Task: estimate the B3LYP-D4/C-PCM with 12 explicit outer waters result for [Ru(C4H4O5)(H2O)4]⁺(aq) (octahedral, doublet, ligand bound by 1 alcohol O and 1 carboxyl O, protonated at carboxyl O; ligand, in any protonation state: L-malate).
Answer: mean bond length from Ru to the ligand's alcohol O 1.943 Å, mean bond length from Ru to the ligand's carboxyl O 2.049 Å, mean bond length from Ru to water 2.091 Å, number of hydrogen bonds donated to the outer waters 8 and number of hydrogen bonds accepted from the outer waters 5